Simulation summary

Within r2SCAN meta-GGA, the (100) facet of ScHf$_{3}$Si$_{4}$ in No. 6 (top layer ScSi, then Si) is found to have a work function of 3.57 eV.

Within r2SCAN meta-GGA, the (101) facet of Hf$_{2}$CuAu in No. 99 (top layer Cu, then Au) is found to have a work function of 4.26 eV.

The (11$\bar{2}$0) facet of YbPdPb in No. 189 (top layer Pb, then 2 Yb) was studied in r2SCAN meta-GGA, where its work function equals 3.29 eV.

The (001) facet of ZrRh in No. 63 (top layer ZrRh, then ZrRh) was studied in r2SCAN meta-GGA, where its work function equals 4.02 eV.

The (100) surface of half-Heusler HfPdSn in F-43m (ending in Pd over HfSn) was studied in r2SCAN meta-GGA, where its work function equals 3.81 eV.

The (101) surface of CoPd2Pt in P4mm (ending in Co over Pt) was studied in r2SCAN meta-GGA, where its work function equals 4.79 eV.

Within r2SCAN meta-GGA, the (001) facet of LaPtSn$_{3}$ in No. 65 (top layer PtSn$_{2}$, then LaSn) is found to have a work function of 4.69 eV.

Within r2SCAN meta-GGA, the (111) surface of Hf6Co16Si7 in Fm-3m (ending in Co over 3 Co) is found to have a work function of 4.11 eV.